Calculated properties

Ag2CdSiSe3S [P1]; r2SCAN; volumetric mass density 5.25 g/cm3; formation energy ΔEcp relative to the most competing phases 22 meV atom⁻¹; cohesive energy (E_coh) 3.23 eV atom⁻¹
Ho6ScSe8 [Fm-3m]; r2SCAN; lowest principal value of ρe-ph at 300 K from the r2SCAN functional 35.71 μΩ cm
CdZn2Se3 [Cc]; perturbation theory (r2SCAN); ε∞ (AMSET input) 6.5
ScFeGe [P-62m]; r2SCAN; shear modulus 73 GPa; E 181 GPa
SnV4O12 [P-1]; r2SCAN+rVV10; heat of formation -2.38 eV atom⁻¹
Fe2VAl [Fm-3m]; r2SCAN; heat of formation -0.26 eV atom⁻¹
Lu2In [P63/mmc]; r2SCAN; bulk modulus B0 64 GPa
AlSiCN [P3m1]; HSE06, without spin-orbit coupling; theoretical energy gap of the photodiode's absorbing layer 4.41 eV